Computed values

Li3Mn(IO3)6 in P-1, #2 was studied in DFT (r2SCAN), where its ρ_calc equals 4.65 g/cm3, its ΔE vs. competing phases equals 42 meV per atom and its crystal binding energy relative to isolated atoms equals 3.18 eV per atom.